Task: estimate the r2SCAN result for Ti2Ni9Cu [P4/mmm, tetragonal].
Answer: ε_1 at 633 nm -8.2 and imaginary part of the dielectric function at 633 nm 33

Q: What does r2SCAN give for Sc6Sn2Sb [P-62m, hexagonal]?
A: The magnetization M is 0.63 μ_B/atom.

Q: What does r²SCAN+rVV10 give for C27H41NO8S [P1, triclinic]?
A: The per-atom electron population of the occupied C(2p) states is 2.8, the occupied C 2p band center relative to the valence band maximum is -4.90 eV, the per-atom electron population of the occupied H(1s) states is 0.7, the occupied H 1s band center relative to the valence band maximum is -5.00 eV, the per-atom electron population of the occupied O(2p) states is 4.5 and the occupied O 2p band center relative to the valence band maximum is -4.17 eV.

Task: estimate the r²SCAN+U result for RbMnCl2F [P4/mmm, tetragonal].
Answer: shortest Mn–F distance 2.06 Å, shortest Mn–Cl distance 2.61 Å and shortest Rb–Cl distance 3.32 Å